Calculated properties

Formula  Space group  Case  Theory  Remark  Result
gas-phase dissociative electron attachment e⁻ + Sb(tBu)Cl2 → Sb(tBu)Cl⁻ + Cl  -  -  B2GP-PLYP-D3(BJ)//ωB97X-D3(BJ)  not checked against measurements  thermochemical onset at 0 K 2.02 eV
adlayer of Cp on Si/Ti-terminated C54-TiSi2(131) (axes a < b < c)  -  1.84 nm² cell  RPBE//rev-vdW-DF2  not checked against measurements  average formation energy per adsorbate at a coverage of 0.5 nm⁻², relative to gas-phase CH₄ and H₂ 5.39 eV; average formation energy per adsorbate at a coverage of 1.1 nm⁻², relative to gas-phase CH₄ and H₂ 5.40 eV; average formation energy per adsorbate at a coverage of 1.6 nm⁻², relative to gas-phase CH₄ and H₂ 5.51 eV; average formation energy per adsorbate at a coverage of 2.2 nm⁻², relative to gas-phase CH₄ and H₂ 5.75 eV; average formation energy per adsorbate at a coverage of 2.7 nm⁻², relative to gas-phase CH₄ and H₂ 6.10 eV; average formation energy per adsorbate at a coverage of 3.3 nm⁻², relative to gas-phase CH₄ and H₂ 6.35 eV
[TiF₂(OH)₃(H₂O)]2− in water  -  octahedral, doublet  B3LYP-D4/C-PCM with no outer waters  -  highest ν_harm 3842 cm⁻¹
ordered Hf₀.₅Zr₀.₅O₂  Pc  Al substitutional on Hf next to a Ti substitutional on Hf, polar orthorhombic phase, Hf and Zr in alternate (001) planes, charge 0, spin 1/2, about C1 symmetry, nucleus: O with 1 Al at 2.02 Å, 1 Hf at 2.05 Å, 1 Zr at 2.19 Å and 1 O at 2.26 Å, 2.26 Å from the atom with the most spin  DD-PBE0 on HSE06 geometries  a lower, rearranged state exists  a_iso(¹⁷O) -56.6 MHz; A_dip(¹⁷O) (A∥ = A_iso + 2A_dip) -39.5 MHz; quadrupolar coupling constant χ of oxygen-17 -2.80 MHz; net spin within the atom's Voronoi cell 0.238 electrons
clean (010) face of orthorhombic NiSi (Pnma, shortest axis b)  -  surface Ni atom (bonded to 4 Si, and to Cl of the adsorbate; 0.1 Å above the adsorbate-free surface's top heavy atom) beside intact adsorbed SiCl2, coverage 0.89 per nm²  PBEsol ΔSCF on r²SCAN+rVV10 geometries  its lab check passed, but had no case like this; the thin slab distorts; the surface is metastable, as it has a lower form; its calibration, in a metal, may not carry over; at best metastable, as a reacted form is lower  Ni 2p3/2 binding energy (referenced to the Fermi level, calibrated to one measured line) 852.79 eV
gallium phosphide  -  Re substitutional on Ga, net spin 1 μB at charge +1 and 0 μB at charge 0  HISS  such values missed their lab check  Eem for electron capture at q = +1 (vertical, if radiative) 1.90 eV; vertical absorption energy for exciting an electron from the defect at charge 0 to the conduction band 2.11 eV; Eem for hole capture at q = 0 (vertical, if radiative) 0.43 eV; vertical excitation energy from the VBM to the defect level, initial charge state +1 0.64 eV
a-SiO₂ surface with OH coverage of 4.1 nm⁻²  -  etch step (*O)2SiCl2 + Cl2(g) → (*O)SiCl3 + *OCl (Cl2 breaking the Si-O back bond; once the site has reacted with 1 HCl), at the Si that starts bonded to O at 1.60, O at 1.61, Cl at 2.03 and Cl at 2.04 Å, whose 1.61 Å bond breaks, 1.45 nm² cell  r²SCAN+rVV10  one patch of a glass that a learned potential made; one site of one small amorphous model; the surface is metastable, as it has a lower form  zero-point energy term in the adsorption energy of the pre-reaction complex 0.02 eV; change in zero-point energy from the separated reactants to the product 0.00 eV
4H-SiC(000-1), with one H on each top C atom, after adsorbing 2.0 O per nm²  -  removal of one surface atom as CO2(g), 0.98 nm² cell  HSE06//r²SCAN+rVV10  not checked against measurements; a rebuilt layer, which a real surface needn't reach; an upper bound; on the hexagonally stacked one of this polytype's two terraces  E_rem, lowest value among the sites found, any ligands sourced from the surface 5.88 eV
amorphous Na2Si2O5  -  one H2 molecule, at one cell's bottleneck, in a ring of 2 Na, 3 Si and 5 O atoms, centred 2 Å from the nearest atom of the undisturbed glass, closest contact H to O 2.15 Å  r²SCAN on r²SCAN+rVV10 geometries  not checked against measurements; a learned potential made the glass; a lower path may be missing  Ea for permeation (highest transition state on the easiest route through the glass vs. the free gas) 0.87 eV; overall diffusion barrier along the optimal minimum-energy path (MEP) through the glass, referenced to the lowest-energy site 0.95 eV
reaction RuCp2* → Ru(cyclo[CCHCHCHCH])(Cp)* + H* on Ru(0001) precovered with 3.8 CO per nm²  -  1.59 nm² cell  RPBE//rev-vdW-DF2  the reactant is unbound in this method, so this means little  transition-state energy relative to the adsorbed reactant 0.30 eV
silicon  -  substitutional S impurity next to a substitutional Zn impurity, charge +1, spin 1/2, about Cs symmetry, nucleus: Si with 4 Si at 2.36 to 2.37 Å, 3.83 Å from the atom with the most spin, mean of 2 alike  HSE06  probably depends on the cell's size  net spin within the atom's Voronoi cell 0.030 electrons; s-orbital spin population in the atom's PAW sphere 0.001 electrons; Np↑ − Np↓ in the atom's PAW sphere 0.013 electrons; integrated d spin density inside the atomic PAW sphere 0.001 electrons
Ti(CH₃)Cl₃ + H₂O₂ → Ti(CH₃)(OOH)Cl₂ + HCl (gas-phase protonolysis)  -  -  ωB97M-V//ωB97X-D3(BJ)  this method missed its lab check on transition metals' reaction enthalpies  heat of reaction ΔH at 298 K -3.0 kJ mol⁻¹; reaction Gibbs energy ΔrG at 100 °C and 1 bar 1.6 kJ mol⁻¹; reaction Gibbs energy ΔrG at 200 °C and 1 bar 3.0 kJ mol⁻¹; reaction Gibbs energy ΔrG at 300 °C and 1 bar 4.3 kJ mol⁻¹; reaction Gibbs energy ΔrG at 400 °C and 1 bar 5.5 kJ mol⁻¹
BN  P63mc  wurtzite structure, in shear on (10-10) along [-12-10], other stresses relaxed  r²SCAN  -  effective elastic constant of the slowest sound wave at shear strain γ = 21% 132.7 GPa
outward diffusion of S at the Si-terminated MnP-type RhSi(011) surface  -  axes b < a < c, 1.3 S atoms/nm², from its most stable site 2.15 to 4.3 Å deep to that up to 2.15 Å deep  rev-vdW-DF2  not checked against measurements; a whole plane shifted sideways, so it may depend on the slab's size; a lower route may have been missed; rough, as the saddle is mainly a motion of other atoms; the saddle leads to a state with a displaced host atom  ZPE-corrected barrier minus uncorrected barrier -0.03 eV; rate prefactor ν at 300 °C 9.3e+12 s⁻¹
IGZO  P2/m  Li substitutional on Zn next to a Li substitutional on Zn, Ga and Zn ordered in rows, charge -1, spin 1/2, about Cs symmetry, nucleus: Zn with 4 O at 1.96 to 2.03 Å, 4.11 Å from the atom with the most spin, mean of 2 alike  HSE06  the isotropic part lacks core polarization  ⁶⁷Zn isotropic hyperfine interaction A_iso -1.13 MHz; ⁶⁷Zn anisotropic hyperfine constant b (A∥ = a + 2b) 0.19 MHz
thermal ALD of Rh on Rh(111) using RhF₆ and Zn(C₂H₅)₂  -  doses: 10 Pa for 2 s then 100 Pa for 10 s, with 5 s purges  a mean-field microkinetic model on rev-vdW-DF2 (worse than guessing on published processes)  this model missed its lab check; by-products leave only because the model's crowding weakens their binding; self-limited growth, with solid C favoured; the outcome rests on a by-product's vapour pressure, which is very unsure; the cycles swing, perhaps falsely, and their mean is taken  net number of Rh atoms deposited per unit area per cycle at 300 °C 0.26 atoms/nm²